At the GFN1-xTB (tight binding) level, rhombohedral ordered W0.5Mo0.5S1.5Se0.5 (R3m) (+3% biaxial (0001) strain at constant perpendicular cell length) (remark: doubtful: the gap is so narrow that the bands may be inverted) shows a hole effective mass mh* harmonically averaged over directions of 1.444 m₀. According to GGA-PBE, SiO2 (Ima2) (-1.6% biaxial strain in the (001) plane) (remark: doubtful) has a hole effective mass mh* harmonically averaged over directions of 3.442 m₀. At the GGA-PBEsol level, orthorhombic ordered Sn0.25Ge0.25Si0.5O2 (Pmmm) ((001) in-plane biaxial strain of +3%) shows a hole effective mass mh* harmonically averaged over directions of 1.454 m₀, an energy relative to the unstrained structure of 33.00 meV/atom and a mean in-plane normal stress in the tension-positive convention of 18.05 GPa. At the rVV10+U level, orthorhombic CuBiCl4 (Cmmm) (remark: doubtful) shows a hole effective mass mh* harmonically averaged over directions of 1.572 m₀. At the mBJ level, hexagonal Be2YN2Cl (P-6m2) (remark: doubtful) shows a hole effective mass mh* harmonically averaged over directions of 1.311 m₀. According to GGA-PBEsol, Ge3Si3N8 (P-6) (-1% biaxial strain in the (0001) plane) (remark: doubtful) has a hole effective mass mh* harmonically averaged over directions of 1.557 m₀ and an energy relative to the unstrained structure of 3.483 meV/atom. At the DFT-LDA level, tetragonal BiYO2Te (I4mm) shows a hole effective mass mh* harmonically averaged over directions of 0.380 m₀. According to GGA-PBE, tetragonal SrPbSn2O6 (I-42m) (-1% [110] uniaxial strain) has a hole effective mass mh* harmonically averaged over directions of 1.421 m₀, an energy relative to the unstrained structure of 0.871 meV/atom and a tension-positive uniaxial stress of -1.911 GPa. According to GGA-PBE, hexagonal Sc2ZrN2S2 (P-6m2) has a hole effective mass mh* harmonically averaged over directions of 0.247 m₀. According to r2SCAN meta-GGA, double perovskite Cs2AgInF6 (+3% [001] uniaxial strain) (remark: doubtful) has a hole effective mass mh* harmonically averaged over directions of 2.064 m₀. At the DFT-LDA level, Mg2Zn3S3Se2 (R3m) shows a hole effective mass mh* harmonically averaged over directions of 0.404 m₀. According to PBEsol+D3(BJ), orthorhombic Ga2AlP2As (Imm2) has a hole effective mass mh* harmonically averaged over directions of 0.220 m₀. According to GGA-PBE, In2AlP3 (P3m1) (+0.8% uniaxial strain along [0001]) has a hole effective mass mh* harmonically averaged over directions of 0.196 m₀, an energy relative to the unstrained structure of 0.505 meV/atom and a tension-positive uniaxial stress of 0.940 GPa. At the GGA-PBE level, tetragonal Ta3VS10 (P-4) (remark: doubtful: it relaxed to a cell whose proportions differ from the given one's by over 8%) shows a hole effective mass mh* harmonically averaged over directions of 0.939 m₀. At the GGA-PBE level, monoclinic KBiSn2O6 (C2/m) shows a hole effective mass mh* harmonically averaged over directions of 1.377 m₀, a shear modulus (VRH average) of 31.29 GPa, an E_VRH of 82.94 GPa, a polycrystalline Poisson's ratio ν (Hill average) of 0.325 and a polycrystalline longitudinal elastic wave velocity vl of 4.827 km/s. At the r²SCAN+SOC level, LiBiTi2O6 (R3) (+2% biaxial strain in the (0001) plane, other dimensions held) shows a hole effective mass mh* harmonically averaged over directions of 2.973 m₀, an energy relative to the unstrained structure of 7.871 meV/atom and a mean in-plane normal stress in the tension-positive convention of 5.237 GPa.